Computed values

Task: estimate the r2SCAN+rVV10 with HSE06 band edges result for a hexagonal AuSn (10-11)/cubic GaAs (110) stack (remark: this method failed a lab check: a barrier's change between two metals on one substrate).
Answer: electron Schottky barrier 0.84 eV and hole Schottky barrier 0.46 eV

Q: What does r2SCAN+rVV10 give for hexagonal ScB2 (10-11) on a perovskite GdGaO3 (001) substrate?
A: The shortest nearest-neighbour distance across the interface is 1.46 Å and the interfacial dipole energy is 0.26 eV.

Task: estimate the r2SCAN with HSE06 band edges result for α-Ga2O3 (0001) with a HfOs overlayer (remark: this method failed its lab check).
Answer: electron Schottky barrier 0.10 eV and hole Schottky barrier 4.53 eV

Task: estimate the r2SCAN+rVV10 result for trigonal SrMg2N2 (10-11) on a tetragonal GeO2 (100) substrate.
Answer: W_sep 0.84 J m⁻², shortest nearest-neighbour distance across the interface 2.05 Å and interfacial dipole energy -3.01 eV